Calculations on tetragonal NaGdO2 (sodium gadolinium oxide) (I4_1/amd) (+3% biaxial strain in the (001) plane, other dimensions held) with PBE yield a maximum local spin moment of 6.803 μ_B, an energy relative to the unstrained structure of 20.42 meV/atom and an average in-plane stress (tensile positive) of 6.873 GPa.
When MnCaO3 (Pnma) is measured, the ordered moment is 2.7 μB (perovskite, for Mn, 97% of Mn as Mn4+). Calculations on perovskite MnCaO3 (Pnma) with PBE+U (remark: not the ground state) yield a maximum local spin moment of 2.712 μ_B.
As measured, unstrained MnS (α, Fm-3m) has an ordered moment of 5 μB (for Mn, 4.2 K). With r²SCAN, we obtain for α-MnS (on the lattice of CdS) a maximum local spin moment of 4.567 μ_B.
With r²SCAN, we obtain for cubic CaV3Rh4O12 (calcium vanadium rhodium oxide) (Im-3) a maximum local spin moment of 1.870 μ_B.
Calculations on orthorhombic Mn3B2HfO8 (Pmc2_1) with r²SCAN yield a maximum local spin moment of 4.580 μ_B.
Calculations on tetragonal CdFeF4 (cadmium iron fluoride) (P4/mmm) with LDA yield a maximum local spin moment of 3.461 μ_B.
With BLYP, we obtain for trigonal Sr2GeMnO6 (P-3m1) (remark: not the ground state) a maximum local spin moment of 2.642 μ_B.
With HSEsol, we obtain for monoclinic SnVAs2Cl2 (P2/m) (at 2 GPa) a maximum local spin moment of 1.393 μ_B.
Calculations on a sheet of Zr2VWSe8 (zirconium vanadium tungsten selenide) (+1.2% biaxial strain in its plane) with PBE (remark: not the ground state; doubtful) yield a maximum local spin moment of 1.602 μ_B.
With rVV10, we obtain for rhombohedral ReAg2Cl6 (rhenium silver chloride) (R-3) (remark: not the ground state) a maximum local spin moment of 1.741 μ_B.
Calculations on cubic Tm-Cd compound TmCd (Pm-3m) with PBE yield a maximum local spin moment of 1.295 μ_B.
With PBE+U, we obtain for orthorhombic Rb2Fe6O7 (rubidium iron oxide) (Pnnm) a maximum local spin moment of 3.700 μ_B.